{"formula": "SiO2 film on the Si(110) substrate", "case": "Si atom (bonded to 3 O at 1.62 to 1.64 Å and 1 Si at 2.43 Å; 1.4 Å from the defect's centre; 3.6 Å into the amorphous SiO2 from the interface) at an O vacancy (charge 0; 3.4 Å into the amorphous SiO2 from the interface) in a stack", "xc": "r2SCAN ΔSCF on HSE06 geometries", "remark": "atoms' shifts narrowly missed their lab check; one small model of the interface; the frozen core made Si's shifts 12% too large in test molecules; includes this model's interface dipole", "core-level Si 2p binding-energy shift (relative to the mean line inside the Si without the defect) [eV]": 3.20}